We ran WC on Ag2CdGeS2Se2 (Fmm2) and found that its formation energy from the elements is -0.27 eV/atom.
When Pt (P63/mmc) is calculated with RPA@r2SCAN, the ΔE vs. FCC is 54.02 meV/atom.
We ran r²SCAN on Cu₃Mg₂W (P4/mmm) and found that its calculated electronic band gap is 0.00 eV.
When AgKN₂S₆ (R3m) is calculated with r2SCAN+SOC, the volume is 22.3 Å^3/atom.
We ran HSE06 on ordered RbAuSe₀.₅Te₀.₂₅S₀.₂₅ (Imm2) (at a pressure of 4 GPa) and found that its calculated electronic band gap is 2.49 eV.
We ran PET-OMAD-S (machine-learned potential) on AgCuS₄Tl₂ (I4̄) (remark: metallic, and in good metals electrons carry most of the heat; the lattice part leaves out scattering by electrons, so may be too high) and found that its lowest Γ-point phonon frequency excluding acoustic modes (imaginary reported as negative) is 46.35 1/cm, its mean κ_lat (T = 300 K) is 3.221 W/m-K, its κ_L (⊥ c, 300 K) is 3.222 W/m-K, its lattice contribution to the c-axis thermal conductivity at 300 K is 3.220 W/m-K and its average κ_L at 300 K (isotopically pure) is 3.231 W/m-K.
We ran LAK on Sc₂Se₂Te (Immm) (at a pressure of 4 GPa) and found that its volume is 26.1 Å^3/atom.
We ran r²SCAN on OSc₃Sn (Pm3̄m) and found that its volumetric mass density is 5.103 g/cm^3, its average nearest-neighbor distance is 2.406 Å, its a is 4.443 Å and its mean Sc-site bond distance (CN = 2) is 2.222 Å.